ruthenium native-oxide model, a disordered RuO$_{2}$ layer on Ru(0001) with an OH density of 3.8 per nm², against amorphous SiO$_{2}$ with an OH density of 4.1 per nm², initial uptake of tetrakis(dimethylamido)zirconium with no inhibitor, P$_{prec}$ = 10 Pa by transition-state theory on r2SCAN+rVV10 (no better than guessing on published processes) (remark: this method missed its lab check on sticking probabilities; first steps on ideal surfaces, not a film's selectivity; one patch of a glass that a learned potential made; the slab has a lower form; this approach missed its lab check on selectivity; uptake on SiO2 may be too high; uptake on oxidised Ru may be too high) → log10 of the uptake rate on oxidised Ru over that on SiO$_{2}$ at 150 °C 0.0, log10 of the uptake rate on oxidised Ru over that on SiO$_{2}$ at 250 °C 0.0, log10 of the uptake rate on oxidised Ru over that on SiO$_{2}$ at 350 °C 0.0